DFT results

r2SCAN predicts that the Fe6Si2B (10-11) surface [P-62m, no. 189] has a surface energy of 2.40 J/m².

r2SCAN predicts that SrCu2Si2 [I4/mmm] has a density of 5.22 g/cm³, an energy above competing phases of 17 meV/atom, a cohesive energy of 4.16 eV/atom and a states at Fermi level of 0.31 per eV per atom.